First-principles data

Calculations on I4/mcm W2B(001) on P-4m2 Ga2AsP(001) [zincblende (100)] with r2SCAN+rVV10 with HSE06 band edges (remark: this method failed a lab check: a barrier's change between two metals on one substrate) yield an electron barrier of 1.11 eV and a hole barrier of 0.65 eV.
With r2SCAN+rVV10, we obtain for P4/mbm Ta3B2(100) on Pnnm RuP2(001) (remark: this method failed a lab check: work of separation) a work of separation of 4.39 J/m².